compound & theory & ρ [g cm⁻³] & E$_{hull}$ (compound itself excluded from the hull) [meV atom⁻¹] & E$_{coh}$ [eV atom⁻¹] & experiment \\
\hline
spinel MoLi$_{2}$O$_{4}$ & r2SCAN meta-GGA & 3.88 & 15 & 5.19 & MoLi2O4 (R-3): density = 3.03 g/cm³ (single crystal) \\